Calculated properties

Sr2Pt3AuBi4 (P-4m2) by r2SCAN+rVV10 -> electrons per atom (filled shells, Bi 6p) 3.6, band centre from the Fermi level (filled shells, Bi 6p) -3.50 eV
Ba<sub>3</sub>IrO<sub>6</sub> (Fm-3m, #225) by r2SCAN -> electrons per atom (filled shells, Ba 5p) 5.9, band centre from the valence band top (filled shells, Ba 5p) -11.86 eV, electrons per atom (filled shells, Ir 5d) 5.9, band centre from the valence band top (filled shells, Ir 5d) -4.98 eV, electrons per atom (filled shells, O 2p) 5.1, band centre from the valence band top (filled shells, O 2p) -2.45 eV